Calculated properties

AgIrLa₂Ge₄ (Amm2) by r²SCAN => avg. Bader vol. (La) 22.7 Å^3, avg. Bader vol. (Ir) 23.0 Å^3, avg. Bader vol. (Ag) 20.4 Å^3, avg. Bader vol. (Ge) 21.0 Å^3